DFT results

compound & case & method & Ga-P Wiberg bond order (bond to the leaving group) & central Ga atomic charge (IAO) [e] & IAO charge on the leaving P [e] \\
\hline
intermediate in the aqueous cleavage of the Ga-P bond of Ga(OH)2(H2O)-PH2 (a cluster model of GaP) by water (helped by NH3) & 3 further explicit waters, etchant at 1 mol/L, hydrolysis; at this point: with the bond whole and no new group other than water on the metal & ωB97M-V/SMD//B3LYP-D4 & 0.38 & 1.22 & 0.21 \\